Calculated properties

We ran DFT (r2SCAN) on Ir2Sm5Tl in #140 (NSP calculation) and found that its bulk modulus is 57 GPa.
When As2Cu3K3 in #166 is calculated with DFT (r2SCAN), the formation energy is -0.39 eV/atom.